Simulation summary

At the DFT (PBEsol) level, tetragonal FeNi2MgN (space group P4/mmm, tetragonal) shows a ΔHf of -0.2 eV/atom. At the r2SCAN meta-GGA level, monoclinic Mg3BiClI2 (space group Pm, monoclinic) shows a ρ_calc of 3.638 g/cm³, a mean distance to the closest neighbouring atom of 2.678 Å, a unit cell dimension a of 7.318 Å, a cell length b of 4.631 Å, a c of 7.694 Å and an angle between the a and c axes of the conventional cell of 90.28 deg. At the HSE06+BSE level, hexagonal Mg2SrBr6 (space group P-62m, hexagonal) shows a refractive index at 589 nm including excitonic effects of 2.230. At the r2SCAN+D3(BJ) level, monoclinic Ga2TeS4 (space group C2/m, monoclinic) shows a ΔHf of -0.6 eV/atom. At the r2SCAN+D3(BJ) level, triclinic Al3Ga5Si4O20 (space group P1, triclinic) shows a mean high-frequency relative permittivity of 2.892 and a zero-frequency electronic refractive index (directional average) of 1.701. According to PET-OMAD-S (machine-learned potential), orthorhombic Cs2MgICl3 (space group Immm, orthorhombic) (remark: doubtful: the cell and its end members may not have kept one structure) has a formation energy referenced to the I4/mmm phases of Cs2MgCl4 and Cs2MgI4 of 59.68 meV per atom. According to PBEsol+D3, SrAu2GaSn (space group Imm2) has a calculated bandgap of 0.0 eV. At the EAM (force field) level, trigonal Ti2PtAl3 (space group P3m1, trigonal) (remark: doubtful: it relaxed to a cell whose proportions differ from the given one's by over 8%; without LO-TO splitting) shows a highest-frequency Γ mode without LO–TO splitting of 293 1/cm. According to rSCAN, trigonal B4N2PAs (space group P3m1, trigonal) (under an applied pressure of 6 GPa) has a mean atomic volume of 9 Å³ per atom. According to HSE06 hybrid DFT, InGa2AlSb4 (space group I-4) (+2% uniaxial strain along [110]) has a calculated min. direct gap of 0.847 eV, an E(ε) − E(0) of 2.994 meV per atom and a stress along the uniaxial loading direction (positive for tension) of 1.562 GPa. At the optB88-vdW level, trigonal Zn5S4Te (space group P3m1, trigonal) (remark: doubtful: the gap is so narrow that the bands may be crossed or inverted) shows a calculated min. direct gap of 0.129 eV. According to HSE06 hybrid DFT, elpasolite-type Cs2NaAlF6 (remark: without LO-TO splitting) has a highest-frequency Γ mode without LO–TO splitting of 524 1/cm. At the optPBE-vdW level, monoclinic Cd3HgZn2Te5Se (space group Cm, monoclinic) shows a formation energy referenced to the Cm phases of Cd3HgZn2Te6 and Cd3HgZn2Se6 of 6.533 meV per atom. According to MS1, monoclinic BaAs2 (space group C2/c, monoclinic) (remark: doubtful) has a calculated bandgap of 0.0 eV. According to PET-OMAD-S (machine-learned potential), SiGeC2 (space group P-4m2) has a transverse wave speed cT in a polycrystalline solid of 5.814 km s⁻¹ and an elastic Debye temperature θD of 855.2 K. At the r2SCAN+rVV10 level, MgCdZnTe3 (space group R3m) shows an effective mass of electrons of 0.14 m_e. According to HSE06 hybrid DFT, orthorhombic Sn8SSe6Te (space group Cmmm, orthorhombic) (using the Pb8SSe6Te cell parameters) has a calculated bandgap of 0.0 eV. According to DFT (PBEsol), RbKCaSnO4 (space group P2/m) (+1.5% biaxial strain in the (001) plane) has an E(ε) − E(0) of 4.075 meV per atom and a mean in-plane stress σ∥ (positive = tensile) of 2.798 GPa. According to r2SCAN meta-GGA, Pb2Sn2SeSTe2 (space group P2/m) has a mean bond length at the Se site for 6-fold coordination of 3.050 Å and a mean bond length at the S site for 6-fold coordination of 3.009 Å. According to DFT (PBEsol), delta-WN (space group P-6m2) (+1.8% shear strain between [1-100] and [11-20]) has a wavenumber of the lowest-lying optical phonon at the Brillouin zone centre (negative if imaginary) of 470.1 1/cm. According to MACE-MPA-0+D3(BJ) (machine-learned potential), alpha-N (space group Pa-3, cubic) (remark: doubtful: the result may have an error that comes from the set-up or the analysis) has a wavenumber of the lowest-lying optical phonon at the Brillouin zone centre (negative if imaginary) of 33.07 1/cm. According to DFT (PBEsol), tetragonal Pd5In2Cu (space group I4/mmm, tetragonal) has a wavenumber of the lowest-lying optical phonon at the Brillouin zone centre (negative if imaginary) of 55.59 1/cm, a ρph(300 K) in the ab plane of 10.96 μΩ-cm, a c-axis electron-phonon resistivity at 300 K of 7.703 μΩ-cm, an electron-phonon mass enhancement parameter λ of 0.151 and an electron mean free path at 300 K of 17.86 nm. At the r2SCAN meta-GGA level, trigonal NaLiZrF6 (space group P312, trigonal) shows a ρ_calc of 3.514 g/cm³, a mean distance to the closest neighbouring atom of 2.050 Å, a unit cell dimension a of 5.200 Å, a c of 4.746 Å, a mean bond length at the Na site for 6-fold coordination of 2.227 Å and a mean bond length at the Li site for 6-fold coordination of 2.063 Å. At the LAK level, AlB2N3 (space group Imm2) (+2% biaxial strain in the (010) plane) shows an E(ε) − E(0) of 11.33 meV per atom and a mean in-plane stress σ∥ (positive = tensile) of 12.93 GPa.